First-principles data

DFT (LDA) gives MoSnPt2Se8 [P2/m] a DOS near E$_F$ (about ±0.4 eV) of 0.410 states/eV per atom. r²SCAN+SOC predicts that monoclinic NbV$_2$Al$_3$ [C2/m] has a DOS near E$_F$ (about ±0.4 eV) of 0.616 states/eV per atom and an enthalpy of mixing ΔH$_{mix}$ from the Cmmm end members VAl and NbAl of 5.163 meV atom⁻¹. DFT (LDA) gives orthorhombic FeN$_2$ [Pnnm] a DOS near E$_F$ (about ±0.4 eV) of 0.881 states/eV per atom, a spin polarization near the Fermi level of -8.16 % and a highest spin moment of any atom of 0.069 μ_B. vdW-DF-C09 predicts that trigonal Sc$_3$YAl$_8$ [P3m1] has a DOS near E$_F$ (about ±0.4 eV) of 0.599 states/eV per atom. DFT (LDA) predicts that monoclinic TiTe$_2$S [P2$_1$/m] has a DOS near E$_F$ (about ±0.4 eV) of 0.299 states/eV per atom. r²SCAN+rVV10 predicts that orthorhombic CsAg$_2$Bi [Pmmn] (with the lattice vectors of CsNa$_2$Bi) has a DOS near E$_F$ (about ±0.4 eV) of 0.165 states/eV per atom. DFT (r2SCAN) gives monoclinic SrCa$_2$Ni$_3$Si$_6$ [C2/m] a DOS near E$_F$ (about ±0.4 eV) of 0.320 states/eV per atom, a largest normal-mode wavenumber at the simulation cell's Brillouin-zone center of 371.5 cm⁻¹ and an enthalpy of mixing ΔH$_{mix}$ from the R$\bar{3}$m end members SrNiSi$_2$ and CaNiSi$_2$ of 5.447 meV atom⁻¹. r²SCAN+rVV10 predicts that monoclinic Ba$_2$Cu [C2/m] has a DOS near E$_F$ (about ±0.4 eV) of 0.890 states/eV per atom. MN12-SX gives tetragonal Mg$_2$AgPtSb$_2$ [P$\bar{4}$m2] a DOS near E$_F$ (about ±0.4 eV) of 0.276 states/eV per atom. TM gives orthorhombic LaHg$_3$Si [Fmm2] a DOS near E$_F$ (about ±0.4 eV) of 0.333 states/eV per atom. AM05 gives Mg2CdSc6In3 [C2/m] (-1.2% biaxial strain in the (100) plane) a DOS near E$_F$ (about ±0.4 eV) of 0.921 states/eV per atom. DFT (r2SCAN) gives MgIn2Sc3Cu6 [Immm] a DOS near E$_F$ (about ±0.4 eV) of 0.452 states/eV per atom, a largest normal-mode wavenumber at the simulation cell's Brillouin-zone center of 291.1 cm⁻¹ and an enthalpy of mixing ΔH$_{mix}$ from the Fm$\bar{3}$m end members MgScCu$_2$ and InScCu$_2$ of 3.011 meV atom⁻¹.